Simulation summary

According to DFT (r2SCAN), the (310) face of NdO8P2Sc (space group I-4m2, tetragonal) has a surface energy per unit area of 0.81 J/m2. At the DFT (r2SCAN) level, Al8CoY2 (space group P4/mmm, tetragonal) shows an incompressibility of 93 GPa.